compound & symmetry & functional & theoretical band gap by G0W0, before the exciton [eV] \\
\hline
orthorhombic thallium(I) orthovanadate & Imm2 & G₀W₀@r2SCAN, before the exciton & 3.83 \\